Computed values

ordered Hf$_{0.5}$Zr$_{0.5}$O$_2$ (Pc), Al–N complex (AlZr–NO), polar orthorhombic phase, Hf and Zr in alternate (001) planes, charge +3, at a 3-fold site of O, C1 symmetry, atom: the defect's N, with 2 O and 1 Al as neighbours / r2SCAN meta-GGA / on-site IFC along the stiffest principal axis (rest of the lattice fixed): 45.2 eV/Å² / on-site force constant along the intermediate principal axis (all other atoms fixed): 28.9 eV/Å² / smallest eigenvalue of the on-site force-constant matrix with all other atoms held fixed: 8.89 eV/Å²
4H-SiC (P63mc), B on C's site next to P on Si's site, 4H polytype, charge 0, C3v symmetry, atom: the defect's B, with 1 P and 3 Si as neighbours / r2SCAN meta-GGA / on-site IFC along the stiffest principal axis (rest of the lattice fixed): 27.2 eV/Å² / on-site force constant along the intermediate principal axis (all other atoms fixed): 25.4 eV/Å² / smallest eigenvalue of the on-site force-constant matrix with all other atoms held fixed: 25.3 eV/Å²
alpha-aluminium oxide (R$\bar{3}$c), N–Y complex (NO–YAl), charge +1, C1 symmetry, atom: the defect's N, with 1 O, 3 Al and 1 Y as neighbours / r2SCAN meta-GGA / on-site IFC along the stiffest principal axis (rest of the lattice fixed): 28.2 eV/Å² / on-site force constant along the intermediate principal axis (all other atoms fixed): 26.8 eV/Å² / smallest eigenvalue of the on-site force-constant matrix with all other atoms held fixed: 21.3 eV/Å²